{"compound": "Ti8C5", "space_group": "R-3m, no. 166", "system": "O-for-C substitution (O_C) (site 2 of 3), 1 in every 20 substituted", "method": "PBEsol", "density of states within about 0.4 eV of the Fermi level [states/eV per atom]": 0.475}
{"compound": "HfPdAl", "space_group": "F-43m, no. 216", "system": "Ag-for-Pd substitution (Ag_Pd), doped with 25% silver", "method": "WC", "remark": "doubtful", "density of states within about 0.4 eV of the Fermi level [states/eV per atom]": 0.945}
{"compound": "4H-Ag", "space_group": "P63/mmc", "system": "Au substituting for Ag (site 2 of 2), 25% Au", "method": "PBEsol", "remark": "doubtful", "density of states within about 0.4 eV of the Fermi level [states/eV per atom]": 0.272}
{"compound": "LuRuB4", "space_group": "Pbam, no. 55", "system": "C-for-B substitution (C_B) (site 1 of 4), doped with 3.12% carbon", "method": "r²SCAN", "density of states within about 0.4 eV of the Fermi level [states/eV per atom]": 0.194}
{"compound": "Pd (palladium)", "method": "PBEsol", "remark": "doubtful", "density of states within about 0.4 eV of the Fermi level [states/eV per atom]": 1.625}
{"compound": "TaTi3Si4", "space_group": "Pmmm, no. 47", "system": "neutral Ti monovacancy (V_Ti) (site 1 of 3), 32-site supercell", "method": "r²SCAN", "density of states within about 0.4 eV of the Fermi level [states/eV per atom]": 0.528}
{"compound": "CaAl2Si2", "space_group": "P-3m1, no. 164", "system": "Ga-for-Al substitution (Ga_Al), doped with 25% gallium", "method": "PBEsol", "density of states within about 0.4 eV of the Fermi level [states/eV per atom]": 0.163}
{"compound": "face-centered cubic elemental lead", "method": "PBE", "remark": "doubtful", "density of states within about 0.4 eV of the Fermi level [states/eV per atom]": 0.506}
{"compound": "ScZnSi", "space_group": "P-6m2, no. 187", "system": "Ti-for-Sc substitution (Ti_Sc), doped with 25% titanium", "method": "PBE", "density of states within about 0.4 eV of the Fermi level [states/eV per atom]": 0.433}
{"compound": "IrCoCu2Al4", "space_group": "Cmm2", "system": "Pd substituting for Cu, 1 in 8", "method": "PBEsol", "density of states within about 0.4 eV of the Fermi level [states/eV per atom]": 0.114}
{"compound": "CSi3", "space_group": "P-4m2, no. 115", "system": "neutral Si monovacancy (V_Si) (next to 2 C), 32-site supercell", "method": "PBEsol", "density of states within about 0.4 eV of the Fermi level [states/eV per atom]": 0.202}
{"compound": "Hf2Ti2NbC4N", "space_group": "Imm2, no. 44", "method": "PBEsol", "density of states within about 0.4 eV of the Fermi level [states/eV per atom]": 0.255, "energy of mixing from Hf2Ti2NbN5 and Hf2Ti2NbC5 in the Imm2 structure [meV/atom]": -35.78}